Computed values

- reduced-density amorphous InGaZnO$_4$ (ρ = 5.53 g cm⁻³), Zn atom (bonded to 4 O; to 5 O without the defect; 3.78 Å from the defect) at an O vacancy (charge +2; the missing O was bonded to 2 In and 1 Ga; nearest metals In at 2.4 Å, In at 2.5 Å, Ga at 2.9 Å, Ga at 3.0 Å and Zn at 3.1 Å): LAK on r2SCAN geometries (remark: such values missed their lab check; a learned potential made the glass) ⁶⁷Zn quadrupole coupling constant (C_Q) -22.3 MHz